Simulation summary

* periclase (magnesium monoxide), substitutional N impurity at the O site complexed with an interstitial H atom, charge -1, spin 1/2, about Cs symmetry, nucleus: Mg with 1 H at 1.88 Å and 6 O at 2.08 to 2.19 Å, 1.88 Å from the atom with the most spin, mean of 2 alike: HSE06 (remark: this charge is never the stable one; the isotropic part lacks core polarization) principal ²⁵Mg hyperfine value (smallest in size) 1.21 MHz, principal ²⁵Mg hyperfine value (middle in size) 3.23 MHz, principal ²⁵Mg hyperfine value (largest in size) 3.24 MHz